First-principles data

| Compound | Space group | System | Theory | Result |
|---|---|---|---|---|
| Mo4GaC2P | P-6m2 | - | PET-OMat-S (machine-learned potential) | GH 90.27 GPa; VRH-averaged elastic modulus E 233.4 GPa; elastic stiffness c11 273.3 GPa; elastic stiffness c12 108.7 GPa; elastic stiffness c13 158.1 GPa; elastic stiffness c33 316.9 GPa |
| tetragonal ZnHg4SeTe4 | I-4m2 | (001) plane strained biaxially by -2% | PBEsol | elastic strain energy 3.647 meV per atom; average in-plane stress (σxx + σyy)/2 (tensile > 0) -0.897 GPa |
| VTe2 | P-6m2 | on the lattice of MoTe2 | HSEsol | magnetic moment per atom 0.3 μ_B/atom |
| monoclinic Mn2Cl2BrI | Cm | magnetic ordering: 120° spiral | rev-vdW-DF2 | maximum spin magnetic moment on a single atom 4.397 μB; energy relative to the ferromagnetically initialized state -21.73 meV per Mn atom |